BaLaSb$_{2}$Te$_{6}$ in P2$_{1}$/c / r2SCAN+rVV10 / V$_{zz}$ at the Ba nucleus 4.61 ×10²¹ V/m² / Ba quadrupolar asymmetry parameter η$_{Q}$ 0.42 / magnitude of the Ba quadrupole coupling constant 26.3 MHz / highest ν$_{NQR}$(Ba) 13.5 MHz / V$_{zz}$ at the La nucleus -3.35 ×10²¹ V/m² / La quadrupolar asymmetry parameter η$_{Q}$ 0.73